Calculated properties

wurtzite gallium(III) nitride (P63mc), Fe–Li complex (Fe_Ga–Li_Ga), charge +1, spin 3, about Cs symmetry, nucleus: Ga with 4 N at 1.93 to 1.95 Å, 4.54 Å from the atom with the most spin, mean of 2 alike by hybrid DFT (HSE06) (remark: may be spin-contaminated) → quadrupole coupling eQVzz/h of ⁶⁹Ga 14.4 MHz, field-gradient asymmetry η 0.11, net spin on the atom (in its Voronoi cell) -0.006 electrons, net s spin on the atom (in its PAW sphere) -0.006 electrons, net p spin on the atom (in its PAW sphere) -0.011 electrons, net d spin on the atom (in its PAW sphere) 0.009 electrons
the gas-phase oxidative addition IrH(PF3)3 + HCl → IrH2Cl(PF3)3 by transition-state theory with Eckart tunneling on PBE0-D3(BJ)//ωB97X-D3(BJ) (remark: the same calculation in ωB97M-V missed its lab check on rates; may be far slower at low pressure) → log10 of the rate constant in cm³ molecule⁻¹ s⁻¹ (100 °C, high-pressure limit) -13.0, log10 of the rate constant in cm³ molecule⁻¹ s⁻¹ (200 °C, high-pressure limit) -13.2, log10 of the rate constant in cm³ molecule⁻¹ s⁻¹ (300 °C, high-pressure limit) -13.3, log10 of the rate constant in cm³ molecule⁻¹ s⁻¹ (400 °C, high-pressure limit) -13.3
amorphous Ga-Zn oxide (Ga:Zn = 1:2), O atom (bonded to 1 Ga and 3 Zn at 1.81 to 2.21 Å), defect-free, quenched sample 4 by LAK on r2SCAN geometries (remark: such values missed their lab check; a learned potential made the glass) → quadrupole coupling C_Q of ¹⁷O -3.24 MHz
RuSi (ruthenium monosilicide) (Pm-3m), Y diffusion by exchange with a vacancy, on Si's site, paired with a vacancy of Si by DFT (r2SCAN) (remark: not checked against measurements; activation energies built on it missed their lab check) → migration barrier (in all three dimensions) 2.57 eV, top of the highest hop in which the guest moves (above the lowest guest-vacancy pair) 2.57 eV
CH3OH adsorbed on Ru(0001) precovered with 0.6 cymene per nm², 1.59 nm² cell, cymene: p-cymene by rev-vdW-DF2 → net Bader charge on the adsorbate 0.00 e, work function change on adsorption -0.31 eV, highest harmonic wavenumber of the adsorbate 3458 cm-1
β-gallia, In–Li complex (In_Ga–Li_Ga), charge -1, spin 1/2, on the Ga site with 4 O at a mean 1.84 Å and the Ga site with 6 O at a mean 2.00 Å, about C1 symmetry, nucleus: Ga with 6 O at 1.92 to 2.07 Å, 1.98 Å from the atom with the most spin by PBEsol on HSE06 geometries (remark: the sign means little, as η is near 1) → quadrupole coupling eQVzz/h of ⁶⁹Ga -7.19 MHz
wurtzite aluminum nitride (P63mc), Zn–vacancy complex (Zn_Al–V_Al), charge -1, spin 3/2, about Cs symmetry, nucleus: N with 3 Al at 1.84 Å, 3.24 Å from the atom with the most spin by r2SCAN on HSE06 geometries → quadrupole coupling eQVzz/h of ¹⁴N 2.15 MHz, net spin on the atom (in its Voronoi cell) 0.366 electrons
*PH3 → *PH2 + *H over Cu(111) by harmonic transition-state theory on RPBE//rev-vdW-DF2 → log10 of the forward rate constant in s⁻¹ (200 °C) 5.4, log10 of the forward rate constant in s⁻¹ (300 °C) 6.6, log10 of the forward rate constant in s⁻¹ (400 °C) 7.5, log10 of the backward rate constant in s⁻¹ (300 °C, per site at unit coverages) 6.9, log10 of the reaction probability per collision from the gas (300 °C) -6.7
adlayer of Cp on Mo/Si-terminated tetragonal MoSi2(110), 1.61 nm² cell by r2SCAN+rVV10//rev-vdW-DF2 (remark: not checked against measurements; the surface itself rearranges; a forced packing, past saturation) → mean formation energy per adsorbate (5.6 per nm², against CH4(g) and H2(g)) 6.95 eV
CuAl2 (copper dialuminide) (I4/mcm), Co diffusion by exchange with a vacancy, starting from Co on Al's site and a vacancy of Al, whose lowest pair has Co moved to Cu's site by DFT (r2SCAN) (remark: not checked against measurements; the host rearranges differently round the pair and the lone vacancy) → solute-vacancy binding energy (positive if they attract) 0.31 eV
C-type lanthanum(III) oxide, interstitial Cu atom by r2SCAN with HSE06 band edges (remark: a lower state may be missing; less sure for a partly filled d or f shell; r2SCAN misplaces the host's 4f levels; the carriers may be the host's own; the host's gap may be too narrow) → transition level above valence band (+3/+2) 0.64 eV, transition level below conduction band (+3/+2) 4.28 eV, transition level above valence band (+2/+1) 1.11 eV, transition level below conduction band (+2/+1) 3.81 eV, transition level above valence band (+1/-1) 4.18 eV, transition level below conduction band (+1/-1) 0.75 eV
the aqueous cleavage of the Si-O bond of Si-OH at a corner of the cage Si4O6, whose other corners bear H (a cluster model of SiO2) by HF2⁻, 3 further explicit waters, etchant at 1 mol/L, associative path by LC-ωPBE-D3(BJ)/SMD//B3LYP-D4 (remark: this method missed its lab check) → Gibbs energy of the first transition state relative to the separated reactants (Si-F forms, 25 °C) 37.4 kJ/mol, Gibbs energy of the second transition state relative to the separated reactants (Si-F forms and 3 H transfers, 25 °C) 35.3 kJ/mol, Gibbs energy of the second intermediate relative to the separated reactants (adduct, 25 °C) -19.0 kJ/mol, Gibbs energy of the third transition state relative to the separated reactants (Si-O breaks, 25 °C) 12.7 kJ/mol
gaseous B(CF3)2, name: bis(trifluoromethyl)boron by binary-encounter-Bethe (BEB) theory on G0W0 levels//ωB97X-D3(BJ) (remark: this method missed its lab check) → peak total electron-impact ionization cross section 11.4 Å²
near-interface oxygen vacancy in a-Al2O3/a-SiO2, 6.1 Å into the amorphous SiO2 from interface 1, total charge 0, reaction: among the atoms of Si-Si + H2O, a step that breaks O-H and forms Si-H by HISS (remark: one path at one site in one model; a more direct path may be much lower; may include a change elsewhere in the stack; the top is that of the reactants' approach, before the bond breaks; the bond breaks after this top; not checked against measurements) → energy of the transition state relative to the neutral site alone and H2O in the gas -0.38 eV
C (carbon) (Fd-3m), S–H complex (S_C–H_i), charge 0, spin 1/2, about Cs symmetry, nucleus: S with 1 H at 1.28 Å and 4 C at 1.71 to 1.78 Å, part of the defect and with the most spin by PBEsol on HSE06 geometries → quadrupole coupling eQVzz/h of ³³S -8.72 MHz, net spin on the atom (in its Voronoi cell) 0.263 electrons
bixbyite yttrium(III) oxide, Co-on-Y substitution, on the Y site with 6 O neighbours at a mean 2.28 Å, net spin 5 μB at charge +3 and 6 μB at charge +2 by DFT (r2SCAN) (remark: the same atoms are lower as another defect; may be a broken-symmetry spin state; the spin is unsure; one charge would lose its carrier to a band) → mass-weighted displacement ΔQ between the charge states (+3/+2) 2.82 amu^½ Å, largest displacement of an atom between the charge states (+3/+2) 0.39 Å
the reaction Ru(acac)2(CO)2* → Ru(acac)2(CO)* + CO* on Al-terminated RuAl(100) precovered with 22.3 Ru per nm², 1.61 nm² cell, acac: acetylacetonate by rev-vdW-DF2 (remark: this method missed its lab check on clean surfaces' barriers; the program warned about an electronic state; the search may have missed a lower arrangement of the layer; the clean surface was searched harder than the layer; it binds differently on the clean surface) → energy of the transition state less that on the clean surface, both relative to the gas -1.75 eV
V2N (divanadium nitride) (P-31m), Ca diffusion by exchange with a vacancy, on V's site, paired with a vacancy of V by DFT (r2SCAN) → Bader charge of Ca (in the lowest state) 1.23 e, magnetic moment of Ca (in the lowest state) 0 μB, relaxation volume (in the lowest state) 2.1 Å³, shortest Ca-N distance (in the lowest state) 2.41 Å, shortest Ca-V distance (in the lowest state) 2.61 Å
the reaction CH3CH(CH3)OH* → CH3CH(CH3)O* + H* on Ir(111) precovered with 1.9 (Cp) per nm², 1.61 nm² cell by RPBE//rev-vdW-DF2 (remark: the layer has a lower arrangement that the search missed; the reactant is unbound in this method, so this means little) → activation barrier from the adsorbed reactant 0.66 eV
SrO-terminated (001) face of tetragonal SrTiO3, bare to begin with, after each of 0.8 O per nm² is replaced by 2 Br, 1.21 nm² cell by r2SCAN+rVV10 → mean Bader charge before the modification (surface Sr bonded to 1 Br of the added atoms) 1.61 e, mean Bader charge after the modification (surface Sr bonded to 1 Br of the added atoms) 1.61 e, mean length of the intact back bonds to O before the modification (surface Sr bonded to 1 Br of the added atoms) 2.667 Å, mean length of the intact back bonds to O after the modification (surface Sr bonded to 1 Br of the added atoms) 2.713 Å
bilayer of BiTeBr (Br-Bi-Te from the bottom) on BiTeBr (Te-Bi-Br from the bottom) sliding from AbC AbC to AbC BcA stacking, sites lettered from the bottom, anions in capitals by DFT (LDA) (remark: not checked against measurements; the LDA lacks long-range dispersion) → interlayer binding energy (in AbC AbC stacking) 8.48 meV/Å²
Ge dangling bond backed by Si_2Ge, with added Cl, in the interface region of SiO2 on a strain-relaxed Si0.5Ge0.5(001) substrate, 0.9 Å into the Si0.5Ge0.5 from interface 1 by HISS (remark: one site in one model; shallow levels aren't counted; a lower structure may be missing) → stable charge across the gap of Si0.5Ge0.5 0.00 e
gas-phase ion-pair formation e⁻ + VH(NHMe)3 → V(NHMe)3⁺ + H⁻ + e⁻ by ωB97M-V//ωB97X-D3(BJ) (remark: not checked against measurements) → thermochemical threshold energy at 0 K 7.95 eV
indium gallium oxide (amorphous, 3 In per 1 Ga), In atom (bonded to 5 O; 3.51 Å from the defect) at an O vacancy holding one H (charge +1; as H on metal; the missing O was bonded to 3 In and 1 Ga; nearest metals Ga at 1.8 Å, In at 2.2 Å, In at 2.3 Å, In at 2.8 Å and Ga at 3.4 Å) by HSE06 on r2SCAN geometries (remark: such values missed their lab check, which had only other elements; a learned potential made the glass) → quadrupole coupling C_Q of ¹¹⁵In 180 MHz